{"formula": "TaMo2S6", "sg": "Cm", "case": "sheet, 1 layer", "xc": "r²SCAN+D3(BJ)-ATM", "formation energy [eV per atom]": -1.1}
{"formula": "SrPb3O4", "sg": "Pm-3m, #221", "xc": "WC", "formation energy [eV per atom]": -1.5}
{"formula": "Sr4SnSiO8", "sg": "F222", "xc": "AM05", "formation energy [eV per atom]": -2.7}
{"formula": "ScInS3", "sg": "P2_1/m, #11", "xc": "vdW-DF2", "remark": "doubtful: it includes the strain energy of another functional's geometry", "formation energy [eV per atom]": -1.3}
{"formula": "Hg2NCl", "sg": "P6_3/mmc, #194", "xc": "DFT (PBEsol)", "formation energy [eV per atom]": 0.1}
{"formula": "Li2Ba2BiSb", "sg": "Imma, #74", "xc": "r2SCAN meta-GGA", "formation energy [eV per atom]": -1.1}
{"formula": "Au4In5Sn3", "sg": "I-42m", "xc": "HSE06 hybrid DFT", "formation energy [eV per atom]": -0.2}
{"formula": "LiSnBr3", "sg": "P21/m", "xc": "HSE06 hybrid DFT", "formation energy [eV per atom]": -1.2}
{"formula": "BiIn3S6", "sg": "P21/m", "xc": "DFT-LDA", "remark": "doubtful: it includes the strain energy of another functional's geometry", "formation energy [eV per atom]": -0.6}
{"formula": "YNbN2O", "sg": "Pmc2_1, #26", "xc": "DFT (PBEsol)", "formation energy [eV per atom]": -1.9}
{"formula": "YSiTe3", "sg": "P-31m, #162", "case": "2D form, 1 layer thick", "xc": "r²SCAN+D3(BJ)", "formation energy [eV per atom]": -0.8}
{"formula": "BaSrLa2Al4O12", "sg": "I4/mmm, #139", "xc": "SevenNet-l3i5 (machine-learned potential)", "formation energy [eV per atom]": -2.9}
{"formula": "Pt3Sb2", "sg": "Ibam, #72", "xc": "r²SCAN+D3(BJ)", "formation energy [eV per atom]": -0.4}
{"formula": "Ni3Ge", "sg": "Pmmn, #59", "xc": "DFT-LDA", "remark": "doubtful: it includes the strain energy of another functional's geometry", "formation energy [eV per atom]": -0.3, "measured": "Ni3Ge (Pm-3m): formation enthalpy = -117 kJ/mol"}
{"formula": "Ti4MoCo3", "sg": "P4/mmm, #123", "xc": "DFT (PBEsol)", "formation energy [eV per atom]": -0.3}
{"formula": "SrLa4Ag5", "sg": "P4/mmm, #123", "xc": "PET-MAD-S 1.6 (machine-learned potential)", "formation energy [eV per atom]": -0.3}
{"formula": "Cr2NiB2", "sg": "Immm, #71", "xc": "DFT-LDA", "remark": "doubtful: it includes the strain energy of another functional's geometry", "formation energy [eV per atom]": -0.5}
{"formula": "Y4PtZn2Al", "sg": "R-3m, #166", "xc": "PET-MAD-S 1.6 (machine-learned potential)", "formation energy [eV per atom]": -0.7}
{"formula": "Sr2Ag3GaAl4", "sg": "P-4m2, #115", "xc": "SG4", "remark": "doubtful: it includes the strain energy of another functional's geometry", "formation energy [eV per atom]": -0.3}
{"formula": "LaPdGa", "sg": "P-6m2, #187", "xc": "r2SCAN meta-GGA", "formation energy [eV per atom]": -0.9}
{"formula": "Sr2MnCu3As4", "sg": "P-4m2, #115", "xc": "r2SCAN meta-GGA", "remark": "not the ground state", "formation energy [eV per atom]": -0.7}
{"formula": "Mn4Co4Si3Ge", "sg": "Pm, #6", "xc": "r2SCAN meta-GGA", "formation energy [eV per atom]": -0.4}
{"formula": "BaSr5O6", "sg": "C2/m, #12", "xc": "DFT (PBEsol)", "formation energy [eV per atom]": -2.8}
{"formula": "Zr2TaGe2", "sg": "P4/mbm, #127", "xc": "r2SCAN meta-GGA", "formation energy [eV per atom]": -0.8}